{"compound": "Ga5 O12 Sc3", "space_group": "P1̄", "method": "DFT (r2SCAN)", "bulk modulus [GPa]": 165}